First-principles data

## LaYPd₃ (Cmcm, no. 63)
r²SCAN results
colour CIELAB (L*): 74
colour CIELAB (a*): -2
colour CIELAB (b*): -3
colour CIELAB (C*): 4

## HfGa₃ (Pm-3m, no. 221)
r²SCAN results
colour CIELAB (L*): 80
colour CIELAB (a*): 6
colour CIELAB (b*): -3
colour CIELAB (C*): 6